La2Cd2PSbO2 (#99), fluorine incorporated on the oxygen sublattice (F_O), 1 in 8 by LDA (remark: doubtful: it includes the strain energy of another functional's geometry) → substitution energy E_sub 0.6 eV
PbO (P4/nmm, tetragonal), Er replacing Pb, site fraction 1/16 by rVV10 → substitution energy E_sub -3.2 eV
Zn2SiO4 (I-42d), Mn substituting for Zn, 1 in 12 by GGA-PBEsol → substitution energy E_sub 0.5 eV
Cs2LiPO4 (#36), magnesium incorporated on the lithium sublattice (Mg_Li), 1 in 4 by HSE → substitution energy E_sub 1.7 eV
4H-tin disulfide (#186), boron incorporated on the tin sublattice (B_Sn), 1 in 8 by MACE-MPA-0 (machine-learned potential) (remark: doubtful: it includes the strain energy of another functional's geometry) → substitution energy E_sub 2.5 eV
Ca2LaSe3 (P-3m1), Br substituting for Se (next to 3 Ca and 3 La), 1 in 12 by GGA-PBEsol → substitution energy E_sub 0.8 eV
SrP3 (C2/m), Sn substituting for P (site 2 of 4), 1 in 24 by r2SCAN+SOC (remark: doubtful) → substitution energy E_sub 0.9 eV
TiNi7 (#225), hafnium incorporated on the titanium sublattice (Hf_Ti), 1 in 4 by HSE (remark: doubtful: it includes the strain energy of another functional's geometry) → substitution energy E_sub -0.3 eV
In4SnSe8 (R3m), P substituting for Se (next to 3 In), 1 in 16 by MACE-MPA-0 (machine-learned potential) → substitution energy E_sub 1.7 eV
Sr3Pd7In2 (#166), sodium incorporated on the strontium sublattice (Na_Sr) (20-fold site), 1 in 12 by MACE-MPA-0 (machine-learned potential) → substitution energy E_sub 0.7 eV
Ti8C5 (#166), germanium incorporated on the carbon sublattice (Ge_C) (site 3 of 3), 1 in 10 by GGA-PBEsol → substitution energy E_sub 4.0 eV
Y2PtN2 (#139), oxygen incorporated on the nitrogen sublattice (O_N), 1 in 10 by GGA-PBEsol → substitution energy E_sub -2.8 eV
BaWN3 (#12), phosphorus incorporated on the nitrogen sublattice (P_N) (next to 1 N), 1 in 18 by GGA-PBEsol → substitution energy E_sub 0.5 eV
Sc2In3AlN6 (Pmm2), P substituting for N (site 4 of 6), 1 in 12 by SevenNet-0 (machine-learned potential) → substitution energy E_sub 2.6 eV
BaCaAg2As2 (P-3m1), Zn substituting for Ag, 1 in 8 by r2SCAN+rVV10 (remark: doubtful: it includes the strain energy of another functional's geometry) → substitution energy E_sub 0.5 eV
Ga3Al2N4P (Cm), Hg substituting for Al (site 1 of 2), 1 in 6 by rev-vdW-DF2 (remark: doubtful: it includes the strain energy of another functional's geometry) → substitution energy E_sub 4.8 eV